## hexagonal PdSbSr(11-20) (#187), thickness t = 9.1 Å
DFT (r2SCAN) results
density of states within about 0.2 eV of the Fermi level: 0.691 states/eV per atom

## trigonal Ba3Nb2O9Sn (#164)
SevenNet-0 (machine-learned potential) results
shear modulus (Hill average): 69.29 GPa
Young's modulus (Hill average): 174.5 GPa
highest zone-centre vibration of the computed cell: 581.9 cm⁻¹
energy of mixing from BaSnO3 and BaNbO3 in the Pm-3m structure: 11.20 meV/atom
Poisson's ratio (Hill average): 0.259
longitudinal speed of sound in a polycrystal: 5.723 km/s